Calculated properties

Compound & Symmetry & Case & Functional & Result \\
\hline
intermetallic Sc$_4$ZnPt$_7$ & C2 & dopants far apart & r²SCAN & DOS within ~0.4 eV of E$_F$ 0.315 states/eV per atom \\
ordered RbMg$_{0.5}$Cd$_{0.5}$F$_3$ & Fm$\bar{3}$m & - & PBEsol & compression modulus 67 GPa \\